First-principles data

When neutral antisite Sn on the Te sublattice (site 4 of 4) in monoclinic CdSnTe2 [P2/m] (24-atom cell, from the pure elements) is calculated with PBE, the E_form is 1.14 eV. When a neutral Si vacancy (next to 3 Ge and 1 Si) in Si3Ge5 [Pmm2] (under +0.75% of biaxial strain in the (100) plane ({110} on the underlying cubic axes), 32-atom cell, Ge-rich) is calculated with PBEsol (remark: doubtful), the E_form is 3.01 eV. We ran PET-OMAD-S (machine-learned potential) on a neutral Au interstitial in hexagonal AuAg [P-6m2] (36-atom cell, Ag-rich) and found that its E_form is 4.37 eV. When a neutral Cu interstitial in monoclinic HfSn2Se6 [C2/m] (27-atom cell, from the pure elements) is calculated with LAK (remark: doubtful: it includes the strain energy of another functional's geometry), the E_form is 0.49 eV.